Simulation summary

GaAs (space group F-43m, no. 216), Fe on Ga's site at the As core of the Frank partial of vacancy type, b = 1/3⟨111⟩, ξ = ⟨110⟩, SF plane (111), best core geometry from the search, supercell length 16.0 Å per defect along the line; HSE06 on r2SCAN geometries (remark: the same calculation in r2SCAN missed its lab check in Si; includes the potential of a charged line, which depends on the cell); binding energy to the dislocation in charge state -1 (positive = attractive): 0.62 eV